First-principles data

At the PBEsol on HSE06 geometries level, the Si–vacancy pair (Si_C–V_C) in diamond (carbon) (charge -1, spin 1/2, about C2h symmetry, nucleus: C with 4 C at 1.53 to 1.55 Å, 2.46 Å from the atom with the most spin, mean of 4 alike) shows an isotropic ¹³C hyperfine coupling constant of 6.52 MHz, an axial component b of the carbon-13 hyperfine tensor (A∥ = a + 2b) of 1.97 MHz and a local spin population from Voronoi analysis of 0.013 electrons.
At the PBEsol on HSE06 geometries level, the Sc–F complex (Sc_Si–F_i) in 4H-silicon carbide (P63mc) (4H polytype, charge +1, spin 1/2, on the quasi-cubic site of Si, about Cs symmetry, nucleus: C with 3 Si at 1.86 to 1.88 Å and 1 Sc at 2.17 Å, with the most spin) shows an isotropic ¹³C hyperfine coupling constant of 41.6 MHz, an axial component b of the carbon-13 hyperfine tensor (A∥ = a + 2b) of 40.9 MHz and a local spin population from Voronoi analysis of 0.429 electrons.